Computed values

Compound, Symmetry, Theory, Result
CaV2O4, P21/m, r²SCAN+U, hole mass (at 15° from c) 2.0 m_e; hole mass (at 15° from the normal to the bc plane) 5.7 m_e
Nd3UO6Cl3, P63/m, r²SCAN, hole mass (in the ab plane) 1.4 m_e; hole mass (along c) 1.2 m_e
NiS6Br2, No. 2, r²SCAN+rVV10, hole mass (at 4° from a) 1.4 m_e; hole mass (at 14° from [01−1]) 10 m_e; hole mass (at 10° from [011]) 11 m_e
TaO2Br, No. 63, r²SCAN+rVV10, hole mass (along a) 0.96 m_e; hole mass (along b) 3.0 m_e; hole mass (along c) 7.8 m_e
Eu2BN2Br, No. 166, r²SCAN, hole mass (in the ab plane) 17 m_e; hole mass (along c) 28 m_e
Ca2AsCl, No. 15, r²SCAN+rVV10, hole mass (at 6° from c) 0.43 m_e; hole mass (along b) 1.4 m_e; hole mass (at 6° from the normal to the bc plane) 2.0 m_e
TlCO3, R-3, r²SCAN, hole mass (in the ab plane) 3.0 m_e; hole mass (along c) 3.2 m_e
ScRbF4, No. 63, r²SCAN, hole mass (along c) 3.3 m_e; hole mass (along b) 4.4 m_e; hole mass (along a) 19 m_e
Fe3Se4, I41, r²SCAN, hole mass (in the ab plane) 3.0 m_e; hole mass (along c) 5.3 m_e
Ag2SeCl, P21/c, r²SCAN, hole mass (along c) 0.54 m_e; hole mass (along b) 0.89 m_e; hole mass (normal to the bc plane) 44 m_e
TaK7As4, No. 31, r²SCAN+rVV10, hole mass (along a) 2.9 m_e; hole mass (along b) 7.7 m_e; hole mass (along c) 16 m_e
C13H9Cu2IN4, No. 11, r²SCAN+rVV10, hole mass (along b) 3.6 m_e; hole mass (at 3° from c) 7.3 m_e; hole mass (at 3° from the normal to the bc plane) 19 m_e
Fe2Ge3, P-4c2, r²SCAN, hole mass (in the ab plane) 1.2 m_e; hole mass (along c) 2.9 m_e
WTlRbS4, No. 11, r²SCAN+rVV10, hole mass (along b) 0.69 m_e; hole mass (along a) 2.5 m_e; hole mass (normal to the ab plane) 18 m_e
C14H10O2N2Cl2, P-1, r²SCAN+rVV10, hole mass (at 3° from the normal to the ab plane) 0.93 m_e; hole mass (along b) 6.6 m_e; hole mass (at 2° from the normal to the bc plane) 27 m_e
Tl2MgCdBr6, R-3, r²SCAN+rVV10, hole mass (in the ab plane) 1.5 m_e; hole mass (along c) 2.2 m_e
CuGd2CsTeS3, No. 63, r²SCAN+rVV10, hole mass (along a) 1.3 m_e; hole mass (along c) 2.7 m_e; hole mass (along b) 7.5 m_e
VCuRb2S4, No. 70, r²SCAN+rVV10, hole mass (along a) 0.92 m_e; hole mass (along b) 4.5 m_e; hole mass (along c) 40 m_e
Ca2MnTe3, Cmcm, r²SCAN+rVV10, hole mass (along c) 1.6 m_e; hole mass (along b) 3.4 m_e; hole mass (along a) 9.3 m_e
SbHCl6, No. 2, r²SCAN+rVV10, hole mass (normal to the ac plane) 3.4 m_e; hole mass (at 7° from [10−1]) 10 m_e; hole mass (at 17° from a) 46 m_e
GdNaAs2O7, No. 5, r²SCAN, hole mass (at 17° from the normal to the ab plane) 4.0 m_e; hole mass (along b) 5.5 m_e; hole mass (at 17° from a) 8.5 m_e
CuMoC2O4NH5, No. 2, r²SCAN, hole mass (at 12° from c) 8.4 m_e; hole mass (at 16° from [1−10]) 31 m_e; hole mass (at 9° from [110]) 44 m_e
BiLaO3, No. 14, r²SCAN, hole mass (along b) 1.6 m_e; hole mass (at 12° from [101]) 3.7 m_e; hole mass (at 7° from [10−1]) 9.1 m_e
C8H2Cl5N, No. 11, r²SCAN+rVV10, hole mass (along b) 1.6 m_e; hole mass (along a) 17 m_e; hole mass (normal to the ab plane) 43 m_e